Simulation summary

acetone adsorbed on bare Ge(100), with buckled dimers (p(2×2)), coverage 0.78 × 10¹⁴ cm⁻², molecular state
functional: r2SCAN+rVV10
shortest bond from adsorbate C to surface Ge: 2.09 Å
shortest bond from adsorbate O to surface Ge: 1.85 Å
largest change in C-O bond length on adsorption: 0.212 Å